r²SCAN gives Sr$_2$C$_{12}$HF [P-6m2, no. 187] an incompressibility of 143 GPa.

r²SCAN+U predicts that Tl2Ni2O7 [C2] has an incompressibility of 67 GPa.

r²SCAN+U gives LiCuO2 [I41/amd] an incompressibility of 140 GPa.

r²SCAN predicts that Be$_2$SiC$_2$ [P6$_3$mc, no. 186] has an incompressibility of 183 GPa.

r²SCAN+rVV10 predicts that Sb4Te5Se [R-3m] has an incompressibility of 31 GPa.

r²SCAN+rVV10 predicts that LiIn$_2$PTe$_2$ [I-4m2, no. 119] has an incompressibility of 38 GPa.

r²SCAN gives Ca3Sc4O8 [Cmcm] an incompressibility of 148 GPa.

r²SCAN+rVV10 predicts that Zn$_{11}$(CN$_2$)$_{10}$(OH)F [Imm2, no. 44] has an incompressibility of 87 GPa.